DFT results

## Si0.75Ge0.25(001) channel strained to Si with HfO2/SiO2 as gate dielectric, added Br atom (bonded to 1 Si at 2.25 Å; 0.5 Å into the amorphous SiO2 from the Si0.75Ge0.25/SiO2 interface at the channel's upper face) at a Si dangling bond (backed by one Ge, one O and one Si) with added Br (charge 0; 0.2 Å into the Si0.75Ge0.25 from the Si0.75Ge0.25/SiO2 interface at the channel's upper face) in a stack
HSE results
remark: one small model of the interface; the alloy is an ordered stand-in
Br IAO charge (ground state): -0.20 e